DFT results

Calculations on tricarbonyl(2,3-dimethylbutadiene)ruthenium adsorbed on a-HfO2 (F coverage: 6.7 nm⁻²) (1.19 nm² surface unit cell) with r2SCAN+rVV10 (remark: one patch of a glass that a learned potential made; the slab has a lower form) yield a change in the cell's dipole moment on adsorption (positive if its positive end points outward) of 0.59 e Å, a zero-point energy correction to the adsorption energy of 0.03 eV and an entropy change on adsorption (harmonic approximation, 250 °C, 1 bar) of -210 J/(mol K).
With optB88-vdW//r2SCAN+rVV10, we obtain for tricarbonyl(cycloheptatriene)molybdenum adsorbed on a full inhibitor layer of butylphosphonic acid (bound by BuPO3H2 → PC4H10O3* + ½ H2; 5.4 per nm²), less one molecule per cell, on clean tungsten (110) surface (1.48 nm² surface unit cell) (remark: not checked against measurements; the reference layer relaxed to a lower form) a ΔE_ads for the molecularly adsorbed state (negative = stable) of -0.99 eV.